Computed values

crystal  symmetry  system  method  remark  result
TiAu<sub>2</sub> intermetallic  I4/mmm, No. 139  -  r²SCAN  -  highest mode slope 3.2 cm-1/GPa; highest mode Gruneisen parameter 2.32; least Gruneisen parameter of modes from 50 cm-1 2.2; bulk modulus 161 GPa
V<sub>2</sub>O<sub>3</sub> (vanadium oxide)  C2/c, No. 15  -  HSE06  -  electronic permittivity 5.69; refractive index 2.38; birefringence 0.138; reflectance below the gap 0.167; electronic polarisability 7.38 Å³ per formula unit
Y<sub>2</sub>ZnMnO<sub>6</sub> (yttrium zinc manganese oxide)  P2<sub>1</sub>/c, No. 14  at T = 300 K  r2SCAN+U  -  frequency below which heat is carried in 100 nm grains (50%) 84 cm-1; frequency below which heat is carried in 100 nm grains (90%) 256 cm-1
La<sub>2</sub>CuP<sub>2</sub>O  C2/m, No. 12  at T = 300 K  r²SCAN  -  frequency below which heat is carried (50%) 53 cm-1; frequency below which heat is carried (90%) 133 cm-1
SrIr<sub>2</sub>Ge<sub>2</sub> (strontium iridium germanide)  I4/mmm, No. 139  -  HSE06+SOC  -  undoped Seebeck coefficient (300 K) -1 μV/K; undoped Seebeck coefficient (600 K) -1 μV/K; undoped Seebeck coefficient (900 K) -2 μV/K
Ag<sub>2</sub>HgSiS<sub>4</sub>  Pmn2<sub>1</sub>, No. 31  -  r²SCAN  -  mean on site force constant (Ag) 46 N/m; mean on site force constant (Hg) 61 N/m; mean on site force constant (Si) 278 N/m; mean on site force constant (S) 145 N/m
Ca(PF6)F  P-1  -  r²SCAN  -  rms displacement along one axis at 0 K (Ca) 0.051 Å; rms displacement along one axis at 0 K (P) 0.044 Å; rms displacement along one axis at 0 K (F) 0.065 Å
La<sub>2</sub>MgNbO<sub>6</sub> (lanthanum magnesium niobium oxide)  P2<sub>1</sub>/c, No. 14  -  HSE06  -  electronic permittivity 4.66; refractive index 2.16; birefringence 0.051; reflectance below the gap 0.135; electronic polarisability 16.9 Å³ per formula unit
double perovskite Ba<sub>2</sub>ScTaO<sub>6</sub>  -  at T = 300 K  r²SCAN  -  cubic forces at classical thermal displacements percent of harmonic 14; four phonon percent of heat carrying phonons scattering 8; tunnelling percent of conductivity 5
NaNd2RuO6  P21/c  -  r2SCAN and HSE06  -  strongest infrared line 399 cm-1; strongest infrared line's intensity 1345 km/mol; total infrared intensity 9247 km/mol; highest polar longitudinal frequency 694 cm-1
CuV5O12  C2  -  PBEsol+U  without LO-TO splitting  top optical phonon 921 cm-1
MnF<sub>2</sub> (manganese fluoride)  Pbcn, No. 60  -  r2SCAN+U and HSE06  -  strongest infrared line 316 cm-1; strongest infrared line's intensity 175 km/mol; total infrared intensity 751 km/mol; highest polar longitudinal frequency 508 cm-1
Nb3SBr7  P3m1  -  r2SCAN+rVV10  -  rms displacement at 298 K (Nb, c) 0.102 Å; rms displacement at 298 K (Nb, perpendicular to c) 0.080 Å; rms displacement at 298 K (S, c) 0.099 Å; rms displacement at 298 K (S, perpendicular to c) 0.093 Å; rms displacement at 298 K (Br, c) 0.118 Å; rms displacement at 298 K (Br, perpendicular to c) 0.100 Å
CsGa<sub>3</sub> intermetallic  I-4m2, No. 119  at T = 600 K  r²SCAN  -  lattice thermal conductivity within one 100 nm grain (a) 0.68 W/(m K); lattice thermal conductivity within one 100 nm grain (b) 0.68 W/(m K); lattice thermal conductivity within one 100 nm grain (c) 0.70 W/(m K)
KCoPO<sub>4</sub>·H<sub>2</sub>O  Pc, No. 7  -  r2SCAN+U and HSE06  -  highest polar longitudinal frequency 3535 cm-1
VOBr  Pmmn, No. 59  -  r2SCAN+U+rVV10  -  rms displacement along one axis at 298 K (V) 0.078 Å; rms displacement along one axis at 298 K (O) 0.084 Å; rms displacement along one axis at 298 K (Br) 0.120 Å